TiCrSi₃C₅ (space group P3m1) | PBEsol | largest atomic spin magnetic moment 1.685 μ_B
ordered Ni₂Sn₀.₅Si₀.₅O₄ (space group F-43m), at 2 GPa | vdW-DF | largest atomic spin magnetic moment 1.567 μ_B